Compound	Symmetry	Functional	Result
Nd2V2O4(SeO3)4·H2O	C2/c	r²SCAN shifted to the HSE06 gap	long-wavelength limit of the optical refractive index n∞ 1.95; high-frequency dielectric constant 3.81; index of refraction n for 589 nm light 2.00; Δn(λ → ∞) 0.034; birefringence Δn at 589 nm 0.046; Abbe coefficient 25
YTi4Ir5	P4/mmm	r2SCAN meta-GGA	average volume of yttrium atoms by Bader partitioning 14.4 Å3; average volume of titanium atoms by Bader partitioning 8.7 Å3; average volume of iridium atoms by Bader partitioning 22.0 Å3